DFT results

According to r2SCAN+rVV10, MoF$_{6}$ on fluorinated bixbyite Y$_{2}$O$_{3}$(111) (3.1 bridging F/nm²) (intact molecule, surface coverage 0.52 nm^-2) (remark: partly dissociated, with a bond stretched by over 18%; a bond of the surface opens) has a length of the shortest adsorbate-to-surface F-Y bond of 2.32 angstrom, a length of the shortest adsorbate-to-surface Mo-O bond of 1.75 angstrom and a maximum adsorption-induced Mo–F bond length change of 0.407 angstrom.